Calculated properties

When the band of the rock of CH3 bonded to O (6 modes per cell) at the reacting site before the step O-Hf(OMe)3* + H2O → O-Hf(OH)(OMe)2* + MeOH (earlier: Hf(OMe)4 monomer binds at O-H and loses OMe as MeOH) on Q³ α-cristobalite SiO2(101) surface (4.9 SiOH nm⁻²) (1.6 nm² per periodic cell) is calculated with DFT-PBEsol (remark: not checked against measurements), the infrared intensity (per cell, field normal to the surface) is 3.2 km/mol.